Calculated properties

- Lu2O2(SO3) in Cc: HSE06 hybrid DFT theoretical minimum direct band gap 5.44 eV
- monoclinic NaCuFe2S4 in No. 7: r2SCAN meta-GGA theoretical minimum direct band gap 0.88 eV
- monoclinic ZrS3 in No. 11: HSE06 hybrid DFT theoretical minimum direct band gap 2.03 eV; vs measured: smallest direct gap 2.57 eV (ZrSe3 type, single crystal, E perpendicular to b, optical absorption)
- LaAlN2 in I-42d: HSE06 hybrid DFT theoretical minimum direct band gap 3.39 eV
- orthorhombic Ac2AlTiO6 in No. 65: r²SCAN+U theoretical minimum direct band gap 1.39 eV
- cubic KTl2ScF6 in No. 225: HSE06 hybrid DFT theoretical minimum direct band gap 6.02 eV, crystallographic density D_x 5.33 g/cm^3, signed distance to the hull of all other phases (positive above) 6 meV atom⁻¹
- rhombohedral KTl2CrCl6 in No. 148: HSE06 hybrid DFT theoretical minimum direct band gap 3.59 eV
- Rb2NiPdF6 in P4/mmm: r²SCAN+U theoretical minimum direct band gap 2.02 eV
- K2ZnSi in Cmcm: HSE06 hybrid DFT theoretical minimum direct band gap 1.07 eV
- Rb2LiAlF6 in R-3m: HSE06 hybrid DFT theoretical minimum direct band gap 9.97 eV
- As4S4 in C2/c: r²SCAN+D4 theoretical minimum direct band gap 2.09 eV
- triclinic NbSiS2Br6 in No. 2: r²SCAN+rVV10 theoretical minimum direct band gap 1.88 eV
- tetragonal BaTiN2 in No. 129: HSE06 hybrid DFT theoretical minimum direct band gap 1.97 eV
- cubic LiCuTe in No. 216: HSE06 hybrid DFT theoretical minimum direct band gap 2.25 eV
- trigonal Sc2CBrCl in No. 156: HSE06 hybrid DFT theoretical minimum direct band gap 2.01 eV
- α-Na3SbS4: HSE06 hybrid DFT theoretical minimum direct band gap 3.17 eV, crystallographic density D_x 2.80 g/cm^3, signed distance to the hull of all other phases (positive above) -10 meV atom⁻¹